Computed values

1. Zn2SnSeSCl4 in Pcca: r2SCAN+rVV10 magnetic moment 0.00 Bohr magnetons per atom
2. NaInCl2 in R-3m: r2SCAN+rVV10 magnetic moment 0.00 Bohr magnetons per atom